First-principles data

Ca2HfIr4Ge3 (space group P-4m2) | r2SCAN | states at Fermi level with spin-orbit coupling: 0.43 per eV per atom
Ba<sub>12</sub>Pt<sub>5</sub>In (space group C2/m) | r2SCAN+rVV10 | states at Fermi level with spin-orbit coupling: 0.60 per eV per atom
Ti2Pd3Sb (space group C2/m) | r2SCAN | states at Fermi level with spin-orbit coupling: 0.76 per eV per atom
TiNiRhAu (space group Pmmm) | r2SCAN | states at Fermi level with spin-orbit coupling: 0.15 per eV per atom
TaV<sub>5</sub>Ga<sub>6</sub> (space group P2/m) | r2SCAN | states at Fermi level with spin-orbit coupling: 0.49 per eV per atom
Sr2Ag4SnBi3 (space group P-4m2) | r2SCAN+rVV10 | states at Fermi level with spin-orbit coupling: 0.22 per eV per atom
SrAcNpN<sub>4</sub> (space group I4mm) | r2SCAN | states at Fermi level with spin-orbit coupling: 0.15 per eV per atom
BaPt<sub>2</sub>SnSb (space group P4/nmm) | r2SCAN | states at Fermi level with spin-orbit coupling: 0.45 per eV per atom